crystal  symmetry  system  method  remark  highest-frequency Γ mode without LO–TO splitting [cm-1]
Pb₂BaF₆  Immm, orthorhombic  -  SevenNet-0 (machine-learned potential)  without LO-TO splitting  291
Z-phase CrTaN  -  -  MACE-MPA-0 (machine-learned potential)  without LO-TO splitting  407
InZnSc  F4̄3m, cubic  -  PBEsol  without LO-TO splitting  226
FeV₃Ta₂  R3̄m, rhombohedral  -  HSE06  without LO-TO splitting  429
ScY₅N₆  C2/m, monoclinic  -  PET-MAD-S 1.6 (machine-learned potential)  without LO-TO splitting  576
MgLi₂GeTe₄  I4̄, tetragonal  +2% biaxial strain in the (001) plane, other dimensions held  PBEsol  without LO-TO splitting  316
CoCu2Pd2  P3m1  at 16 GPa  PBEsol  without LO-TO splitting  308
SnSiO4  I41/a  -  r2SCAN  without LO-TO splitting  910